Computed values

r2SCAN gives Sc4BiSe3 (space group Fmmm) a V/N of 22.3 Å³/atom. r2SCAN predicts that V5Ni (space group Cmmm) has a V/N of 12.7 Å³/atom. PET-MAD-S 1.6 (machine-learned potential) gives SrZnGa (space group Imm2) a V/N of 23.6 Å³/atom. r2SCAN gives Ta2WSn (space group Ama2) a V/N of 17.9 Å³/atom. r2SCAN+D3(BJ) predicts that In8SeS7 (space group R3m) has a V/N of 26.9 Å³/atom. r2SCAN+D3(BJ) predicts that AlGa2Se3 (space group P-1) has a V/N of 24.7 Å³/atom. PBEsol predicts that FrAg2CuS2 (space group C2/m) has a V/N of 29.7 Å³/atom. MS-B86bl predicts that Zr3PtRhPdAlIn2 (space group Pm) has a V/N of 18.6 Å³/atom. r2SCAN+rVV10 predicts that Pt2NiCu9 (space group P-3m1) has a V/N of 11.9 Å³/atom. HSE06 predicts that AgHgPS4 (space group I-4) has a V/N of 24.8 Å³/atom. r2SCAN gives TaP (space group I4_1md) a V/N of 15.8 Å³/atom. PBEsol predicts that ZrPt6Zn5 (space group Cmmm) has a V/N of 14.6 Å³/atom.